TiW3 (R-3m), (11-23) surface / r2SCAN meta-GGA / surface formation energy 3.4 J/m^2
Be3V2O8(3-1-21) surface (No. 146) / r2SCAN meta-GGA / surface formation energy 0.8 J/m^2
Pb3Bi2Te6(10-12) surface (No. 151) / r2SCAN+rVV10 / surface formation energy 0.4 J/m^2
InGaN2 (I-42d), (110) surface / r2SCAN meta-GGA / surface formation energy 1.7 J/m^2
Ag2Bi2WO7(100) surface (No. 9) / r2SCAN+rVV10 / surface formation energy 0.9 J/m^2
ZnGa2SnAs4(103) surface (No. 121) / r2SCAN meta-GGA / surface formation energy 0.8 J/m^2
CsHgSb(100) surface (No. 61) / r2SCAN meta-GGA / surface formation energy 0.3 J/m^2
Sr4Al6WO16 (I-4), (100) surface / r2SCAN meta-GGA (remark: perhaps lowered by a distortion) / surface formation energy 1.4 J/m^2
Nd3Au3As4(211) surface (No. 220) / r2SCAN meta-GGA (remark: may be polar) / surface formation energy 0.9 J/m^2
MgZnSiO4(101) surface (No. 62) / r2SCAN meta-GGA / surface formation energy 1.4 J/m^2
Rb3Ge2Br7(011) surface (No. 14) / r2SCAN+rVV10 / surface formation energy 0.2 J/m^2
FeAl2Si(112) surface (No. 136) / r2SCAN meta-GGA / surface formation energy 1.5 J/m^2